PBE gives Co1 Ni4 Si10 (C2/m) (-0.5% equibiaxial strain in (001)) a density of states within about 0.4 eV of the Fermi energy of 0.231 states/eV per atom, an E$_{strained}$ − E$_{unstrained}$ of 0.490 meV/atom and an average in-plane stress (tensile positive) of -1.041 GPa.
LDA gives C1 N1 V2 (P$\bar{3}$m1) (ferromagnetic configuration) a density of states within about 0.4 eV of the Fermi energy of 0.732 states/eV per atom, a DOS spin polarization near E$_F$ of -2.44 % and a maximum atom-resolved spin moment of 0.223 Bohr magnetons.
r²SCAN predicts that Fe1 Ge1 Sn1 (Ima2) (ISPIN = 1) (remark: doubtful) has a density of states within about 0.4 eV of the Fermi energy of 0.970 states/eV per atom.
PBEsol predicts that C6 Cr3 Nb1 Ta2 (Pmmm) (under uniaxial strain of -0.75% in the [010] direction) (remark: doubtful) has a density of states within about 0.4 eV of the Fermi energy of 0.545 states/eV per atom.
GFN1-xTB (tight binding) predicts that Mo3 Nb1 S8 (P$\bar{6}$m2) (+1.5% equibiaxial strain in (0001)) (remark: doubtful: it relaxed to a cell whose proportions differ from the given one's by over 8%) has a density of states within about 0.4 eV of the Fermi energy of 0.236 states/eV per atom, an E$_{strained}$ − E$_{unstrained}$ of 4.351 meV/atom and an average in-plane stress (tensile positive) of 2.540 GPa.
r²SCAN gives C8 Si5 Ta3 (P$\bar{4}$) a density of states within about 0.4 eV of the Fermi energy of 0.347 states/eV per atom.
r²SCAN predicts that Ru1 S8 Ta4 (P$\bar{3}$m1) has a density of states within about 0.4 eV of the Fermi energy of 0.453 states/eV per atom.
PBEsol gives Nb2 S2 Se1 Te1 (P3m1) (P3m1 site ordering, fraction of unlike pairs = 8%) a density of states within about 0.4 eV of the Fermi energy of 0.688 states/eV per atom.
PBE gives C1 Cr2 Mo2 N3 (P3m1) a density of states within about 0.4 eV of the Fermi energy of 0.518 states/eV per atom.
PBE+D3(BJ) predicts that V2Se3Te (P3m1) (on the lattice of Ta2Se3Te) has a density of states within about 0.4 eV of the Fermi energy of 0.610 states/eV per atom, a DOS spin polarization near E$_F$ of 16.35 % and a maximum atom-resolved spin moment of 1.118 Bohr magnetons.
r2SCAN+D3(BJ)+SOC gives B1 N2 Sc1 (Cm) a density of states within about 0.4 eV of the Fermi energy of 0.097 states/eV per atom.
r²SCAN predicts that Hf1 Nb1 O8 Zr2 (Cm) (remark: doubtful) has a density of states within about 0.4 eV of the Fermi energy of 0.253 states/eV per atom.
PBEsol gives Si6 Sr5 V5 (Cm) a density of states within about 0.4 eV of the Fermi energy of 0.578 states/eV per atom.
PW91 gives Ag1 Al1 O12 Sb4 (P2/m) (strained +4.5% in shear between [100] and [010]) a density of states within about 0.4 eV of the Fermi energy of 0.065 states/eV per atom.
PBE predicts that N6 Nb1 Ti5 (P$\bar{3}$m1) has a density of states within about 0.4 eV of the Fermi energy of 0.435 states/eV per atom.
vdW-DF2 gives Hf1 Nb1 O4 (Pmn2$_1$) a density of states within about 0.4 eV of the Fermi energy of 0.500 states/eV per atom.
rVV10 predicts that Mo1 Nb1 S8 W2 (P3m1) (external pressure of 4 GPa) (remark: doubtful) has a density of states within about 0.4 eV of the Fermi energy of 0.187 states/eV per atom.
PBEsol predicts that RuCo3NiSi10 (Cm) (+2% uniaxial strain along [010]) has a density of states within about 0.4 eV of the Fermi energy of 0.362 states/eV per atom, an E$_{strained}$ − E$_{unstrained}$ of 2.693 meV/atom and a uniaxial stress (tension positive) of 3.410 GPa.
r²SCAN predicts that N3 Nb1 Ti2 (Pmmm) (strained +0.75% in shear between [001] and [010]) has a density of states within about 0.4 eV of the Fermi energy of 0.427 states/eV per atom, an E$_{strained}$ − E$_{unstrained}$ of 0.258 meV/atom and a shear stress component of 1.082 GPa.
PBE gives Co2 Ni1 Si2 Ti1 (Pmc2$_1$) (under uniaxial strain of -3% in the [100] direction) a density of states within about 0.4 eV of the Fermi energy of 0.665 states/eV per atom.
PBEsol gives VTaO4 (Pnc2) a density of states within about 0.4 eV of the Fermi energy of 0.404 states/eV per atom and a DOS spin polarization near E$_F$ of 98.37 %.
LAK gives B2 Sb3 Sc1 (P$\bar{6}$m2) a density of states within about 0.4 eV of the Fermi energy of 0.404 states/eV per atom.
WC predicts that Co1 Fe7 Ni5 Pd1 (P4mm) has a density of states within about 0.4 eV of the Fermi energy of 0.931 states/eV per atom, a DOS spin polarization near E$_F$ of -26.49 % and a maximum atom-resolved spin moment of 2.671 Bohr magnetons.
MS2 gives Ge1 Ni1 Pt1 (Pm) (+0.8% equibiaxial strain in (010)) a density of states within about 0.4 eV of the Fermi energy of 0.273 states/eV per atom.